GGA-PBEsol predicts that the band of the Si-O stretch of OH bonded to Si (mixed with the Si-O stretch of O bonded to Hf and Si; the higher in wavenumber of 2 such; one mode per cell) at the reacting site after the step O-H* + O-HfCl3* → (O)2HfCl2* + HCl (earlier: HfCl4 binds at O-H and loses Cl as HCl) on amorphous SiO2 with 4.1 OH per nm² (1.5 nm² cell) (remark: not checked against measurements; one small patch, and a learned potential made the glass; the product may have lower forms) has an IR intensity per cell with the field normal to the surface of 32 km/mol.